Computed values

PBEsol+D3 predicts that the neutral lithium interstitial (Liᵢ) in AsITe in C2/m (supercell size: 36 atoms, reference: pure elements) (remark: doubtful: it includes the strain energy of another functional's geometry) has a ΔE_f of -1.32 eV.